Wulff-shaped particle of rock salt (Fm-3m) ZnO, with water at a chemical potential of -1.5 eV from a free molecule's energy at 0 K, from bulk and surface energies alone; one-shot HSE06 on r²SCAN+rVV10 orbitals and geometries (remark: the same calculation in r2SCAN+rVV10 missed its lab check; rough under about 2 nm); equivalent sphere diameter below which it is more stable than the wurtzite (P63mc) phase (at that phase's density): 1.7 nm